Computed values

formula  symmetry  case  method  remark  result
rhombohedral Ti$_3$MoCu$_3$  R3m  under an applied pressure of 3 GPa  GGA-PBEsol  -  density of states within about 0.2 eV of the Fermi energy 0.976 states/eV per atom
CdHg3S2Te2  R3m  -1% uniaxial strain along [1-100]  Stillinger-Weber (force field)  -  energy relative to the unstrained structure 0.431 meV atom⁻¹; σ (uniaxial, tension positive) -0.470 GPa
cubic TiCo$_5$  F-43m  +1.5% (001) biaxial strain  GGA-PBEsol  doubtful  energy relative to the unstrained structure 4.505 meV atom⁻¹; mean in-plane stress (negative in compression) 4.537 GPa
Ba2IrRhSb2F2  P-4m2  -  HSE  -  computed band-gap energy 0.00 eV